Computed values

formula, symmetry, case, theory, remark, defect pairing energy (negative when pairing is favourable) [eV]
triclinic Ta7Nb7V7C12P2, P1, close pair, HSE12s+SOC, doubtful: it includes the strain energy of another functional's geometry, -1.365
monoclinic Y8SbB18, C2/c, far pair, DFT (r2SCAN), doubtful, 0.267
PtAu5Zn2, Pm, close pair, DFT (r2SCAN), doubtful, -0.154
FeGe5N6O3, P1, far pair, r2SCAN+rVV10, doubtful: it includes the strain energy of another functional's geometry, -0.242
Zn10S2TeSe7, P1, close pair, DFT (r2SCAN), "doubtful: the cell, or its vacuum, may be too small for this result", -0.006
triclinic Cs3Li3Fe3AsS5, P-1, close pair, SevenNet-l3i5 (machine-learned potential), -, 0.043
La3Zn8GaIn3, P1, far pair, HSE12, doubtful: it includes the strain energy of another functional's geometry, -0.017
triclinic Ag4Hg2Sn2S5ClSe2, P1, middle pair, DFT-LDA, doubtful: it includes the strain energy of another functional's geometry, -0.662
triclinic Ba3Ti3PO8, P1, middle pair, DFT (PBEsol), doubtful, -2.875
trigonal Al2In13Ga9Se24, P31m, close pair, r2SCAN+D4, -, 0.224
monoclinic In2AlGa5As6Sb2, Pm, close pair, SevenNet-l3i5 (machine-learned potential), -, 0.000
monoclinic In3Ga6As8Te, Cm, close pair, DFT (PBEsol), doubtful, 0.320
triclinic Mg19Sn2In3, P1, close pair, TM, doubtful: it includes the strain energy of another functional's geometry, 0.113
Ga13Pb2As12Sb3, Cm, far pair, optB88-vdW, doubtful: it includes the strain energy of another functional's geometry, 0.185
triclinic Ta2PTe7I2, P1, close pair, DFT-LDA, doubtful: it includes the strain energy of another functional's geometry, -0.311
K8CaSe9, Cm, middle pair, DFT (PBEsol), doubtful, 0.301
monoclinic Pd13Pt2Au18, C2, far pair, MACE-MPA-0 (machine-learned potential), -, 0.070
Mg7CoGe6O21, P-1, close pair, DFT (PBEsol), "doubtful: the cells may differ in a second way, such as a distortion that only some of them made, so their differences needn't come from the stated change", -0.361
monoclinic Ag4Cd2Sn2Te7Se, Cm, far pair, PET-OMAD-S+D3(BJ) (machine-learned potential), -, -0.015
Ge6Si9Sb, P1, middle pair, DFT (r2SCAN), "doubtful: the cell, or its vacuum, may be too small for this result", 0.304
triclinic Sc7BiTe2Se2, P1, middle pair, hybrid DFT (HSE06), doubtful: it includes the strain energy of another functional's geometry, -1.850
monoclinic Ga3B15P16O2, Cm, middle pair, DFT (PBEsol), "doubtful: the cells may differ in a second way, such as a distortion that only some of them made, so their differences needn't come from the stated change", -4.556
triclinic TlPb5Sn2S4Se4, P1, middle pair, hybrid DFT (HSE06), doubtful: it includes the strain energy of another functional's geometry, -0.364
Ni7AgB4, Amm2, far pair, hybrid DFT (HSE06), doubtful: it includes the strain energy of another functional's geometry, -0.311